Simulation summary

compound  system  method  remark  result
oxygen-deficient Ga-doped rutile TiO2 (2 Ti-site Ga and 1 O vacancy in 8 f.u.)  lowest-energy configuration found, (110) film under +2% biaxial strain, space group P1, ideal rutile axes with a ≤ b  LDA  not checked against measurements; for one orientation of the dopants; undoped rutile TiO2 comes out much too soft; includes local shifts around the defects  mean polar off-centring of titanium along the a axis 0.094 angstrom; mean polar displacement Δ_Ti along b 0.001 angstrom; average polar shift of Ti in the c direction 0.066 angstrom
TiO2:La,Cl (rutile, 1 La_Ti + 1 Cl_O in 8 f.u.)  energetically preferred among the configurations studied, free of stress, space group No. 44 (Imm2), a ≤ b (ideal rutile host axes)  PBEsol  not checked against measurements; undoped rutile TiO2 comes out much too soft; includes local shifts around the defects  mean polar off-centring of titanium along the a axis 0.102 angstrom; mean polar displacement Δ_Ti along b 0.102 angstrom; average polar shift of Ti in the c direction 0.000 angstrom
Zr-doped BaTiO3 perovskite (5 Zr replacing Ti per 8 f.u.)  one quasi-random cell, stress-free, space group Amm2, pseudocubic axes a ≤ b ≤ c  r2SCAN+rVV10  not checked against measurements; functionals give different space groups; includes local shifts around the defects  mean polar off-centring of titanium along the a axis 0.000 angstrom; mean polar displacement Δ_Ti along b 0.118 angstrom; average polar shift of Ti in the c direction 0.118 angstrom
oxygen-deficient Y-doped rutile TiO2 (2 Ti-site Y and 1 O vacancy in 8 f.u.)  most stable candidate in the search, (101) layer of P1 symmetry locked in plane to the RuO2 lattice, rutile prototype axes  r2SCAN+rVV10  not checked against measurements; the rutile cell is partly reconstructed; undoped rutile TiO2 comes out much too soft; includes local shifts around the defects  mean polar off-centring of titanium along the a axis 0.075 angstrom; mean polar displacement Δ_Ti along b 0.136 angstrom; average polar shift of Ti in the c direction 0.048 angstrom
C-alloyed anatase TiO2 with 1 C on the Ti sublattice per 8 formula units  stress-free, space group P1, the ideal anatase cell's axes a ≤ b  PBEsol  not checked against measurements; includes local shifts around the defects  mean polar off-centring of titanium along the a axis 0.015 angstrom; mean polar displacement Δ_Ti along b 0.011 angstrom; average polar shift of Ti in the c direction 0.022 angstrom
Zr-doped SrTiO3 perovskite (1 Zr replacing Ti per 8 f.u.)  stress-free, space group R3, pseudocubic axes a ≤ b ≤ c  PBEsol  not checked against measurements; omits the quantum motion that keeps real SrTiO3 non-polar; includes local shifts around the defects  mean polar off-centring of titanium along the a axis 0.074 angstrom; mean polar displacement Δ_Ti along b 0.074 angstrom; average polar shift of Ti in the c direction 0.074 angstrom
perovskite CaTiO3 with 6 Hf for Ti in 8 formula units  one quasi-random cell, stress-free, space group P1, pseudocubic axes a ≤ b ≤ c  PBEsol  not checked against measurements; includes local shifts around the defects  mean polar off-centring of titanium along the a axis 0.014 angstrom; mean polar displacement Δ_Ti along b 0.000 angstrom; average polar shift of Ti in the c direction 0.134 angstrom
TiO2:Sr,F (rutile, 1 Sr_Ti + 2 F_O in 8 f.u.)  energetically preferred among the configurations studied, free of stress, space group No. 44 (Imm2), a ≤ b (ideal rutile host axes)  PBEsol  not checked against measurements; undoped rutile TiO2 comes out much too soft; includes local shifts around the defects  mean polar off-centring of titanium along the a axis 0.017 angstrom; mean polar displacement Δ_Ti along b 0.017 angstrom; average polar shift of Ti in the c direction 0.000 angstrom; point-charge polarization with formal ionic charges 4.7 μC cm⁻²